Calculated properties

DyPS₄ (space group I4₁/acd, No. 142), oxygen on the sulfur site (O(S)), site 32g at 0.07 0.0 0.84, in the growth that favours it most / r2SCAN with HSE06 band edges / defect formation enthalpy with the Fermi energy at midgap 0.63 eV
Er₃CuSnS₇ (space group P6₃, No. 173), antimony on the tin site (Sb(Sn)) / DFT-HSE06 (remark: 4f levels left out) / donor level (0/+) above Ev 1.32 eV / donor level (0/+) below Ec 1.17 eV / acceptor level (-/0) above Ev 1.36 eV / acceptor level (-/0) below Ec 1.12 eV